Crystal	Space group	Case	Method	Remark	Result
magnesium oxide	-	substitutional N on the O site, charge +1, spin 1, about D3d symmetry, nucleus: O with 6 Mg at 2.10 to 2.15 Å, 2.92 Å from the atom with the most spin, mean of 6 alike	r2SCAN on HSE06 geometries	-	eQV_zz/h at the ¹⁷O nucleus -1.18 MHz; ∫(ρ↑ − ρ↓) dV over the atom's Voronoi cell 0.062 electrons
a-SiO2 (4.1 OH/nm²)	-	TiCl4 adsorbed on a full inhibitor layer of bis(dimethylamino)dimethylsilane (bound by SiMe2(NMe2)2 + H* → SiC4H12N* + C2H7N; 2.1 per nm²), surface cell area 1.45 nm²	transition-state theory on r2SCAN+rVV10	not checked against measurements; one patch of a glass that a learned potential made; the slab has a lower form; with estimated vibrations	activation energy for molecular desorption from the Arrhenius equation at 250 °C 0.66 eV; log10(ν_des / s⁻¹) for desorption of the intact molecule at 250 °C 17.4; decadic logarithm of the molecular desorption rate constant in s⁻¹ at 150 °C 9.6; decadic logarithm of the molecular desorption rate constant in s⁻¹ at 250 °C 11.1; decadic logarithm of the molecular desorption rate constant in s⁻¹ at 350 °C 12.1
bare ruthenium(0001)	-	reaction HfCl4 → HfCl3* + Cl* at a full inhibitor layer of bis(dimethylamino)dimethylsilane (bound by SiMe2(NMe2)2 → SiC6H17N2* + ½ H2; 1.9 per nm²), less one molecule per cell,, cell footprint 1.57 nm², gas pressure set to 10 Pa	transition-state theory on rev-vdW-DF2//r2SCAN+rVV10	not checked against measurements; with estimated vibrations	Arrhenius activation energy for reaction from the adsorbed state (250 °C) 0.28 eV; log10 of the first-order rate constant for reaction of the adsorbed species, in s⁻¹, at 250 °C 10.4; log10(k_−1/s⁻¹) for the reverse step at 250 °C 12.0; log10 of the forward rate per site in s⁻¹ at 250 °C, ignoring the reverse reaction 4.1
gallium nitride	-	substitutional As on the N site adjacent to a missing Ga atom, charge -2, spin 1/2, about Cs symmetry, nucleus: Ga with 3 N at 1.94 to 1.97 Å and 1 As at 2.37 Å, 2.37 Å from the atom with the most spin	DD-PBE0 on HSE06 geometries	-	⁶⁹Ga nuclear quadrupole coupling eQV_zz/h -8.91 MHz; ∫(ρ↑ − ρ↓) dV over the atom's Voronoi cell 0.045 electrons
4H-silicon carbide	-	interstitial N atom adjacent to an interstitial O atom, 4H polytype, charge +2, spin 1/2, about Cs symmetry, nucleus: Si with 4 C at 1.85 to 1.90 Å, 2.77 Å from the atom with the most spin, mean of 2 alike	r2SCAN on HSE06 geometries	-	∫(ρ↑ − ρ↓) dV over the atom's Voronoi cell 0.036 electrons
the reaction Ir(CH3C(O)CHC(CH2)O)(acac)* → Ir(acac)* + CH3C(O)CHC(CH2)O* on Al/Ir-terminated IrAl(110)	-	acac: acetylacetonate	rev-vdW-DF2	this method missed its lab check; the barrier may be far too high, as the path may not begin at the reactant's lowest pose; DFT didn't follow the whole path	forward barrier Ea,fwd, referenced to the adsorbed reactant 1.62 eV
C14 ZrOs2	-	relaxed using the r2SCAN functional	HSE06	-	average Fermi velocity 3.27 ×10⁵ m/s
AcBbA BcCaB structure of bilayer α-In2Se3 with octahedral sides out and tetrahedral sides in	-	in-plane lattice strained -4% along both axes, site letters run upward, cations lowercase and anions uppercase	HSE06 on r2SCAN+rVV10 geometries	not checked against measurements; a layer's own planes slip at some shifts, so it may keep its form only by symmetry	calculated band-gap energy 1.28 eV
Al0.67Sc0.33N with dual cation substitution by Mg (2.08%) and Ti (2.08%) in the layered-hexagonal (h-BN-type) phase, layers held planar	-	no applied stress, one SQS realization with cell contents Al30Sc16TiMgN48	HSE06 on r2SCAN+rVV10 geometries	this method missed its lab check	calculated band-gap energy (counting any defect levels) 2.68 eV
gas-phase reaction SnMe3(NHMe) → SnMe3 + NHMe	-	-	r2SCAN-D4//PBE0-D3(BJ)	not checked against measurements	BDE_298 262.6 kJ mol⁻¹
a-InGaZnO4 (cooling rate 3 K/ps)	-	O atom (neighbours Ga at 1.82 Å (which has 4 O), Ga at 1.87 Å (3 O), In at 2.08 Å (5 O); 2.58 Å from the defect) at an O vacancy holding one H (charge -1; as H on metal; the missing O was bonded to 1 In and 2 Ga; nearest metals Ga at 1.6 Å, In at 1.6 Å, Ga at 2.2 Å, In at 3.1 Å and Ga at 3.6 Å)	r2SCAN ΔSCF	not checked against measurements; a learned potential made the glass; metals trap two of the electrons, and in HSE06 such forms are almost never as stable as charge +1; without the cell's charged background, about 0.2 eV higher per unit of positive charge	ΔBE(O 1s) relative to the O mean in the defect-free film 0.05 eV
reaction PS(g) → P(g) + S(g)	-	-	PBE0-D3(BJ)//ωB97X-D3(BJ)	not checked against measurements	energy required to break the bond at T = 0 K 4.49 eV
C_N at the 180° (21-30) domain wall in wurtzite AlN	-	inversion domain boundary (IDB*) stepping via migration of its kinks, kink spacing 2½ cells, +4% biaxial strain normal to the polar axis, q = -1, 83 Å² of wall per defect	PBEsol on r2SCAN+rVV10 geometries	not checked against measurements	barrier to domain-wall motion in the defect-free reference, same wall area 0.581 eV
anatase cell of 16 TiO2 units with lanthanum replacing 1 of the titanium atoms and 1 H in the interstices	-	most stable configuration found, fully relaxed, Pm symmetry, ideal anatase axes, a ≤ b	LDA	not checked against measurements	lattice parameter a 3.734 Å; b 3.756 Å; unit-cell edge length c 9.906 Å; unit-cell volume per formula unit (V/Z) 34.73 Å3; maximum deviation from 90° of the angles between lattice vectors 0.6 °
gas-phase dissociative ionization e⁻ + Mo(NtBu)Br → Mo(NtBu)⁺ + Br + 2 e⁻	-	-	PBE0-D3(BJ)//ωB97X-D3(BJ)	not checked against measurements	thermochemical threshold at 0 K 10.33 eV
gaseous CH2ClBr⁺	-	doublet, cation of: bromochloromethane	ωB97X-D3(BJ)	-	vibrational zero-point energy 0.789 eV; harmonic wavenumber of the lowest-frequency vibration 239 cm-1; maximum harmonic vibrational wavenumber 3270 cm-1
Ca2Rh5B4	Fmmm	relaxed using the r2SCAN functional, a the shortest axis and c the longest	LAK	-	G/A (ballistic) across (001) 0.432 ×10¹⁵ S/m²; G/A (ballistic) across (100) 0.408 ×10¹⁵ S/m²; G/A (ballistic) across (010) 0.368 ×10¹⁵ S/m²; G/A (ballistic) across (110) 0.407 ×10¹⁵ S/m²; G/A (ballistic) across (101) 0.416 ×10¹⁵ S/m²; G/A (ballistic) across (011) 0.423 ×10¹⁵ S/m²
H2O adsorbed on fluorinated rutile GeO2(110), with 5.6 terminal F and 5.6 bridging F per nm²	-	coverage 0.93 per nm², intact	r2SCAN+rVV10	not checked against measurements; depends on the slab's thickness	adsorbate binding energy Eb (more negative = stronger binding) -0.35 eV
gas-phase reaction MoOF4 + SiH(OSiH3)3 → Mo(Si(OSiH3)3)(OH)F4	-	second reactant: a molecular model of a hydride; surface modeled: silica	ωB97X-D3(BJ)	a species has a lower, rearranged form	net atomic charge of Mo in the product from Hirshfeld population analysis 0.91 e
rutile titanium dioxide	-	interstitial H atom, charge 0, spin 1/2, about C1 symmetry, nucleus: O with 3 Ti at 1.88 to 1.98 Å, 1.98 Å from the atom with the most spin	r2SCAN on HSE06 geometries	in a test radical the isotropic part was over 25% off the all-electron value	a_iso(¹⁷O) 4.66 MHz; ¹⁷O anisotropic hfi parameter (A∥ − a)/2 -2.72 MHz
the reaction CH3C(CH)O* → CH3CCH* + O* on Al/Co-terminated CoAl(110)	-	-	harmonic transition-state theory on rev-vdW-DF2	this method missed its lab check on barriers	log10 of the forward rate coefficient in s⁻¹ at 200 °C 10.1; log10 of the forward rate coefficient in s⁻¹ at 300 °C 10.6; log10 of the forward rate coefficient in s⁻¹ at 400 °C 10.9; log10(k_rev/s⁻¹) at 300 °C, per site at unit coverages 1.1
the reactant complex of the gas-phase insertion In(CH3)3 + SiH2 → In(SiH2CH3)(CH3)2	-	singlet	r2SCAN-D4//ωB97X-D3(BJ)	not checked against measurements	relative enthalpy ΔH at 298 K (isolated reactants taken as zero) -45.5 kJ mol⁻¹
monoclinic (P21/c) HfO2 with Zr on 25% of the cation sites, with the dopants filling adjacent cation planes in turn, normal to the polar phase's c axis	-	stress-free, Hf24Zr8O64 cell	r2SCAN+rVV10	-	average Bader charge per Zr atom 2.68 e; average Bader charge per Hf atom 2.72 e; average Bader charge per O atom -1.36 e
aqueous cleavage of the Si-O bond of Si(C2H5)(OH)2-OSiH3 (a cluster model of a low-k film or a silane's monolayer) by water (helped by H3PO4)	-	3 extra explicit H2O, [etchant] = 1 M, associative pathway	PBE0-D3(BJ)/SMD//B3LYP-D4	this method missed its lab check	free energy of the pre-reaction complex with respect to the isolated reactants at 25 °C 12.3 kJ mol⁻¹; G(TS1) − G(separated reactants) for Si–O formation at 25 °C 77.4 kJ mol⁻¹; ΔG(separated reactants → intermediate adduct) at 25 °C 73.0 kJ mol⁻¹; G(TS2) − ΣG(isolated reactants) for Si–O bond breaking with 2 H transfers at 25 °C 95.1 kJ mol⁻¹; ΔGPC relative to isolated reactants (T = 25 °C) 34.5 kJ mol⁻¹